Simulation summary

With PBEsol, we obtain for the band of the symmetric C-H stretch of CH3 bonded to Si (3 modes per cell) at the reacting site after the step SiMe3(NMe2) → SiMe3* + NMe2* on bare InAs(110) (simulation cell of 1.6 nm²) (remark: not checked against measurements; the product may have lower forms) an infrared intensity (per cell, field normal to the surface) of 2.5 km/mol.
With PBEsol, we obtain for perovskite-type BaTiO₃ ((001) epilayer on LaNiO₃ with no strain relaxation, P4mm structure, pseudocubic coordinates with a ≤ b) (remark: not checked against measurements) a lattice constant a of 3.796 Å, a lattice constant b of 3.796 Å, a lattice constant c of 4.432 Å, a volume per formula unit of 63.85 Å³ and a mean bond angle at the anions that join octahedra of 167.4 degrees.
With HSE06, we obtain for the Ti(Mg) defect in MgO (space group Fm3̄m) (charge +1, spin 1/2, about D4h symmetry, nucleus: Ti with 6 O at 2.01 to 2.09 Å, part of the defect and with the most spin) (remark: transition-metal guests' couplings missed their lab check; the orbital term is left out, and may be large) an axial ⁴⁷Ti hyperfine coupling b (A∥ = a + 2b) of 17.6 MHz.
With rev-vdW-DF2, we obtain for an ordered monolayer of the amine C6H7N (R-NH2 → RNH2*, R = phenyl) on bare β-Ga₂O₃(010) (areal density 1.46 nm⁻², 1-molecule supercell) (remark: this kind of calculation missed its lab check; such changes were mostly too negative) a change in work function on coating (the step in the vacuum level, with no band bending) of -1.59 eV.
With RPBE//rev-vdW-DF2, we obtain for the reaction Hf(CH3O)(MeCp)2(NH)* + H* → Hf(MeCp)2(NH)* + CH3OH* on Hf/N-terminated HfN(100) (remark: a much lower path may exist; only an estimate, as no saddle converged) an activation barrier from the separately adsorbed reactants of 2.01 eV.
Calculations on the Au(Si)–S(Si) complex in diamond cubic Si (space group Fd3̄m) (charge +1, spin 1, about C3v symmetry, nucleus: S with 3 Si at 2.32 Å and 1 Au at 2.71 Å, part of the defect, 2.71 Å from the atom with the most spin) with DD-PBE0 on HSE06 geometries (remark: the ground state is unsure; the isotropic part lacks core polarization) yield an isotropic ³³S hyperfine coupling a of -1.56 MHz and an axial ³³S hyperfine coupling b (A∥ = a + 2b) of -0.42 MHz.
Calculations on gaseous Sn3(Me)6S3 in the saturated vapor over solid Sn3(Me)6S3 (crystalline molecular solid, P21/c symmetry, primitive-cell Z = 8) with rev-vdW-DF2 (remark: this method missed its lab check on differences between like compounds; melting and decomposition are ignored; this method overstates metal-organics' vapor pressures, on average over tenfold; this functional's sublimation energies depend on the pseudopotentials) yield a mole fraction (at the temperature where the vapor pressure is 1 Torr) of 1.
With harmonic transition-state theory on r2SCAN+rVV10//rev-vdW-DF2, we obtain for the reaction Ir(CH2CHCHCH2)(Cp)* → Ir(CH2CHCHCH2)* + (Cp)* on Ir(211) precovered with 7.7 CO per nm² (A = 1.82 nm²) (remark: the same calculation in rev-vdW-DF2 missed its lab check on clean surfaces' barriers; the barrier may be too high, as the path starts above the reactants' lowest state; DFT didn't follow the whole path; may be too fast, as any rise to the separated fragments isn't counted) a log10 of the forward rate constant in s⁻¹ (200 °C) of -8.2, a log10 of the forward rate constant in s⁻¹ (300 °C) of -4.6, a log10 of the forward rate constant in s⁻¹ (400 °C) of -2.1 and a log10 of the reaction probability per collision from the gas (300 °C, if the layer doesn't block it) of 0.0.
Calculations on Mg on C's site next to Sn on C's site in C (space group Fd-3m) (charge +1, spin 1/2, about Cs symmetry, nucleus: Mg with 9 C at 1.83 to 2.07 Å and 1 Sn at 2.26 Å, part of the defect, 3.71 Å from the atom with the most spin) with HSE06 (remark: the isotropic part lacks core polarization) yield a principal ²⁵Mg hyperfine value (smallest in size) of -0.87 MHz, a principal ²⁵Mg hyperfine value (middle in size) of 2.98 MHz and a principal ²⁵Mg hyperfine value (largest in size) of 3.20 MHz.
Calculations on the band of the rock of CH3 bonded to N (mixed with the antisymmetric N-C stretch of CH3 bonded to N; the 4th highest in wavenumber of 4 such; 4 modes per cell) at the reacting site after the step O-H* + SiMe2(NMe2)2 → O-SiMe(NMe2)2* + CH4 on amorphous SiO₂ surface model (OH coverage = 4.1 nm⁻²) (simulation cell of 1.5 nm²) with r2SCAN+rVV10 (remark: such values missed their lab check in r2SCAN+rVV10; one small patch, and a learned potential made the glass; the product may have lower forms) yield a harmonic wavenumber of the band's lowest mode of 1062 cm-1 and a harmonic wavenumber of the band's highest mode of 1121 cm-1.
Calculations on the etch step (*Ge)(*Si)GeF2 + HF(g) + H2O(g) → (*Ge)GeF3 + *SiH + H2O(g) (HF breaking the Ge-Si back bond, with H2O as the proton's relay; once the site has reacted with 1 HF) on (100) surface of Si₀.₅Ge₀.₅ in the 2×1 reconstruction with one H at each end of every dimer (at the Ge initially bonded to F at 1.75 and 1.77 Å, Si at 2.39 Å and Ge at 2.43 Å, breaking its 2.39 Å bond, 1.22 nm² cell) with rev-vdW-DF2//r2SCAN+rVV10 (remark: r2SCAN+rVV10 missed its lab check on barriers; a lower path may exist; one random arrangement of the alloy) yield an activation barrier (from the adsorbed state) of 1.80 eV, a transition-state energy (relative to the separated reactants) of 0.84 eV and a reverse barrier (from the adsorbed products) of 1.27 eV.
Calculations on the reaction TiCpCl3* → TiCpCl2* + Cl* on Si-terminated C54-TiSi2(111) precovered with 13.9 H per nm² (A = 1.36 nm²) with harmonic transition-state theory on rev-vdW-DF2 (remark: this method missed its lab check on clean surfaces' barriers; the surface itself rearranges; may include a further rebuilding of the surface; may be too fast, as any rise to the separated fragments isn't counted) yield a log10 of the forward rate constant in s⁻¹ (200 °C) of 2.8, a log10 of the forward rate constant in s⁻¹ (300 °C) of 4.4, a log10 of the forward rate constant in s⁻¹ (400 °C) of 5.5 and a log10 of the reaction probability per collision from the gas (300 °C, if the layer doesn't block it) of -8.3.
With HSE06 on r2SCAN geometries, we obtain for an O atom (bonded to 4 In; 3.17 Å from the defect) at an O vacancy (charge +2; the missing O was bonded to 2 In and 1 Ga; nearest metals Ga at 2.1 Å, In at 2.2 Å, In at 2.3 Å, In at 3.1 Å and Zn at 3.4 Å) in a-In–Ga–Zn–O with cation ratio In:Ga:Zn = 3:1:1 (remark: such values missed their lab check; a learned potential made the glass) a quadrupole coupling C_Q of ¹⁷O of 1.80 MHz.
Calculations on gaseous Rh(chd) (name: (1,3-cyclohexadiene)rhodium) with binary-encounter-Bethe (BEB) theory on G0W0 levels//ωB97X-D3(BJ) (remark: not checked against measurements) yield a total electron-impact ionization cross section at 8 eV of 0.662 Å², a total electron-impact ionization cross section at 10 eV of 2.29 Å², a total electron-impact ionization cross section at 12 eV of 4.06 Å², a total electron-impact ionization cross section at 15 eV of 7.25 Å², a total electron-impact ionization cross section at 20 eV of 12.4 Å² and a total electron-impact ionization cross section at 30 eV of 19.4 Å².
With r2SCAN on HSE06 geometries, we obtain for the Hf(Al)–Hᵢ complex in wurtzite AlN (charge -1, spin 1/2, about C1 symmetry, nucleus: Al with 4 N at 1.87 to 1.92 Å, 2.97 Å from the atom with the most spin) (remark: the isotropic part lacks core polarization) an isotropic ²⁷Al hyperfine coupling a of 12.8 MHz and an axial ²⁷Al hyperfine coupling b (A∥ = a + 2b) of 7.91 MHz.
Calculations on an O atom (bonded to 2 In and 1 Ga; 2.97 Å from the defect) at an O vacancy with one H 2.4 Å away (charge -1; as H on metal; the missing O was bonded to 1 In and 2 Ga; the metals nearest to the vacant site are Ga at 1.3 Å, In at 1.9 Å, Ga at 2.2 Å, Ga at 3.6 Å and In at 3.6 Å) in amorphous In-Ga oxide (In:Ga = 1:1) with LAK on r2SCAN geometries (remark: such values missed their lab check; a learned potential made the glass; metals trap two of the electrons, and in HSE06 such forms are almost never as stable as charge +1) yield a quadrupole coupling C_Q of ¹⁷O of 5.20 MHz.
Calculations on a silicon dangling bond with C_2O back-bonds near the interface of a SiO₂ layer on 3C-SiC(001) (0.8 Å into the 3C-SiC from interface 1, total charge +1, reaction: Si-H + H in a bond of the channel → bare Si + H2) with HISS (remark: one path at one site in one model; the bonds that change differ from those named; an end point may not be fully relaxed; the same calculation in HSE06 missed its lab check) yield a reaction energy (final less initial state) of 0.40 eV.
With rev-vdW-DF2//r2SCAN+rVV10, we obtain for BCl3 adsorbed on hydroxylated tetragonal SrTiO3(001), SrO-ended, with 3.3 OH that bridge two Sr and 3.3 lattice OH per nm² (coverage 0.83 per nm², intact) (remark: not checked against measurements; the real surface's reconstruction is left out; the surface is metastable, as it has a lower form; at best metastable, as a reacted form is lower in r2SCAN+rVV10; a bond of the surface opens) an adsorption energy (negative if bound) of -2.98 eV.
Calculations on the band of the scissor of NH2 bonded to two Hf (one mode per cell) at the reacting site before the step N-H* + SiMe3(NMe2) → N-SiMe3* + HNMe2 on aminated m-HfO₂(001) (bridging NH₂: 3.8 nm⁻², bridging OH: 3.8 nm⁻²) (simulation cell of 1.1 nm²) with r2SCAN+rVV10 (remark: such values missed their lab check in r2SCAN+rVV10) yield a harmonic wavenumber of 1558 cm-1 and a harmonic wavenumber with D in place of H of 1147 cm-1.
Calculations on the reaction [VO(C₆H₅O₂)(OH)(H₂O)₂]⁺ + C₆H₆O₂ ⇌ [VO(C₆H₅O₂)₂(H₂O)₂]⁺ + H₂O in aqueous solution (ligand, in any protonation state: catecholate) with ωB97M-V/SMD//B3LYP-D4 with no outer waters (remark: not checked against measurements, and ωB97M-V/SMD's mean absolute error on binding constants is 9.3 log units) yield a log10 of the equilibrium constant at 25 °C of 0.2 and a standard Gibbs energy of reaction at 25 °C of -1.1 kJ/mol.
With r2SCAN with HSE06 band edges, we obtain for the Bi(Sc) defect in Al₇ScN₈ (space group Cm) (alloy with ordered site occupancies) (remark: such peaks were too low in GaN) an emission peak if radiative (hole capture at charge 0) of 2.12 eV.
With rev-vdW-DF2, we obtain for the band of the bend of OH bonded to Ga (mixed with the bend of OH bonded to two Zn; one mode per cell) at the reacting site before the step O-SiH3* + H2O → O-SiH2(OH)* + H2 (earlier: SiH3(NiPr2) binds at O-H and loses NiPr2 as HNiPr2) on amorphous InGaZnO₄ surface model (OH coverage = 6.9 nm⁻²) (simulation cell of 1.2 nm²) (remark: not checked against measurements; one small patch, and a learned potential made the glass) an infrared intensity (per cell, field normal to the surface) of 5.6 km/mol.
Calculations on an ordered monolayer of the phosphonic acid C11H26NO3P (R-PO(OH)2 → RPO3H* + ½ H2, R = 11-aminoundecyl) on bare Al(111) (4.15 molecules per nm², 2 per cell) with optB88-vdW on rev-vdW-DF2 geometries (remark: this kind of calculation missed its lab check; such changes were mostly too negative; noisy by about 0.05 eV; a thicker slab binds a little more weakly) yield a change in work function on coating of -2.09 eV.
With HSE06 on r2SCAN geometries, we obtain for an O atom (bonded to 1 Ga and 3 Zn; 2.88 Å from the defect) at an O vacancy holding one H (charge +1; as H on metal; the missing O was bonded to 1 In, 1 Ga and 1 Zn; nearest metals Ga at 1.7 Å, Zn at 1.8 Å, In at 2.3 Å, Zn at 3.4 Å and In at 3.5 Å) in a-In–Ga–Zn–O with cation ratio In:Ga:Zn = 5:1:3 (remark: such values missed their lab check; a learned potential made the glass) a quadrupole coupling C_Q of ¹⁷O of -3.57 MHz.